Calculated properties

1. monoclinic Ge<sub>4</sub>Si<sub>3</sub>Sn<sub>3</sub> (space group #8), neutral Ge-on-Sn antisite defect (Ge<sub>Sn</sub>) (site 2 of 3), 30-atom cell: HSEsol computed widest gap near the Fermi level 0.820 eV, computed gap between filled and empty levels 0.820 eV
2. monoclinic As<sub>6</sub>In<sub>8</sub>PSb (space group #8): PET-MAD-S 1.6 (machine-learned potential) longitudinal speed of sound in a polycrystal 3.967 km/s, transverse speed of sound in a polycrystal 2.079 km/s, elastic Debye temperature 225.8 K
3. trigonal S<sub>3</sub>Se<sub>4</sub>Sn<sub>4</sub>Te (space group #156): PBE+D3(BJ) hole mass (harmonic mean over directions) 0.603 m_e
4. Li2NbBiO6 (space group R-3), (11-20) surface, 10.5 Å film: PBE0@PBE computed smallest direct gap 2.981 eV
5. MgGeP2 (space group I-42d): DFT (PBE) computed widest gap near the Fermi level 1.486 eV, computed gap between filled and empty levels 1.486 eV [expt.: MgGeP2 (sphalerite, F-43m): band gap 2.0 eV]
6. monoclinic Mo<sub>5</sub>W<sub>2</sub> (space group #12): DFT (PBEsol) volume 15.4 Å³ per atom
7. ZnSiO3 (space group Imm2), P substituting for O (site 3 of 4), 1 in 30: DFT-LDA net spin moment of the cell 1 μB, largest spin moment on one atom 0.274 μB
8. trigonal Al<sub>2</sub>GaLi<sub>3</sub>O<sub>6</sub> (space group #157), (10-10) slab, 9.3 Å film: DFT (PBE) mean distance to the nearest neighbour 1.782 Å, distance between the film's outermost nuclei 8.241 Å, shortest distance between two atoms 1.666 Å